Computed values

* Cu(111) (clean surface), ordered monolayer of the thiol C7H8S (R-SH → RS* + ½ H2, R = benzyl), 3.64 molecules per nm², 1 per cell: r2SCAN+rVV10 on rev-vdW-DF2 geometries (remark: not checked against measurements; without the metal adatoms that real thiolates bind) reaction energy per molecule (from the uncoated surface and the gas, negative if favourable) -1.82 eV